PET-MAD-S 1.6 (machine-learned potential) run on InMg₅ [P-62m], neutral vacant Mg site (next to 3 In and 9 Mg), magnesium-rich, 36 atoms/cell finished: defect formation energy = 0.57 eV
RPBE+D3 run on Cd3SSeTe [P3m1] finished: calculated energy of the lowest unoccupied state relative to the highest occupied state = 0.060 eV
PBE run on Al4P3N [P-43m] finished: hole conductivity effective mass (directional harmonic mean) = 0.409 m_e, G_Hill = 57.64 GPa, isotropic Young's modulus in the Voigt–Reuss–Hill (VRH) scheme = 144.4 GPa, largest normal-mode wavenumber at the simulation cell's Brillouin-zone center = 499.1 cm^-1, VRH Poisson's ratio = 0.253, empirical Vickers hardness estimate = 8.704 GPa
PBE+D3(BJ) run on NiTe [R-3m], isolated sheet, 1-layer-thick film finished: average distance from each atom to its closest neighbor = 2.490 angstrom, out-of-plane distance between the outermost atoms = 3.765 angstrom, lattice parameter along the a axis = 3.773 angstrom
PBEsol run on Ge₂PdPt₃Si₂ [Pm] finished: volume = 15.5 Å³ per atom
PBE run on GaInO₄Zn [Cm] finished: average electron effective mass = 0.20 m_e [expt.: GaInO4Zn (amorphous): electron mass 0.34 m_e]
PBE run on AlAsIn₄P₄ [Cm], neutral Al-on-In antisite (site 3 of 4), 30-atom supercell finished: calculated widest band gap in the vicinity of the Fermi level = 0.783 eV, calculated energy of the lowest unoccupied state relative to the highest occupied state = 0.783 eV
r2SCAN+D3(BJ) run on SiS2-type BeBr₂, B replacing Be, doped with 25% boron finished: net magnetic moment of the simulation cell (spin only) = 1 μ_B, maximum local spin moment = 0.396 μ_B
r2SCAN+D3(BJ) run on GeO₄Sn [P2] finished: calculated VBM–CBM gap = 2.64 eV
PBE run on FePt₃ [P4/mmm], Cu replacing Pt (site 1 of 2), sublattice concentration 1/24 finished: lattice parameter along the a axis = 3.913 angstrom, unit-cell edge length c = 3.870 angstrom, avg. dopant–NN distance (12 neighbors) = 2.729 angstrom, relative change in volume per atom = -0.636 %
PET-OMat-S (machine-learned potential) run on (100)-oriented C₃Ta₂Zr surface [P2₁/m], thickness t = 16.6 Å finished: surface energy σ = 2.92 J m⁻²
Tersoff (force field) run on keatite (O₂Si), (001) surface plane, thickness t = 4.6 Å finished: surface energy σ = 1.38 J m⁻² [expt.: O2Si (amorphous): mean surface energy 0.259 J/m² (296 K, surface in air, HF solution calorimetry)]
LAK run on As₂Te₃, isolated sheet finished: IP = 4.70 eV
PBE run on MnNiSeTe [P3m1], (11-20) surface, 3.9 Å film (remark: doubtful) finished: electronic density of states near the Fermi level (within about 0.2 eV) = 0.639 states/eV per atom, spin polarisation near the Fermi level = 77.90 %, maximum local spin moment = 3.705 μ_B
PBEsol run on Ni2GaSb [Pmn21] finished: enthalpy of formation = -0.30 eV per atom
HSE06@PBE run on (100)-oriented Ge₄Si surface [C2/m], 11.5 Å film with H-terminated surfaces finished: electron affinity = 3.33 eV